A surface Co atom (bonded to 9 Co, and to P of the adsorbate; level with the adsorbate-free surface's top heavy atom; one of 3 alike) beside reacted PCl3 (split into P (on Co) and 3 × Cl (on Co)) on bare Co(0001) (coverage 1.19 per nm²) was studied in r2SCAN on r2SCAN+rVV10 geometries (remark: other products may be lower), where its Bader charge of Co (ground state) equals 0.00 e, its Bader charge of Co (with the core hole, counting its charge) equals -0.11 e, its local spin moment of Co (ground state) equals 1.64 μB and its local spin moment of Co (with the core hole) equals 0.32 μB.
Within r2SCAN on r2SCAN+rVV10 geometries, a surface Co atom (bonded to 7 Si, and to Cl of the adsorbate; 0.5 Å below the adsorbate-free surface's top heavy atom) beside reacted GaCl3 (split into Cl2Ga (on Co and Si) and Cl (on Co and Si)) on clean Si-Co-Si trilayer-terminated CoSi2(111) (at a coverage of 0.91/nm²) (remark: other products may be lower) is found to have a Bader charge of Co (ground state) of -0.78 e and a Bader charge of Co (with the core hole, counting its charge) of -0.55 e.